Pb₂SnBr₆ (#166), at 3 GPa | rVV10 | minimum optical phonon frequency ω_min at the Γ point (imaginary modes negative): 26.91 cm-1
BaSrPdGa (R3m) | HSEsol | volume per atom: 35.7 Å³ per atom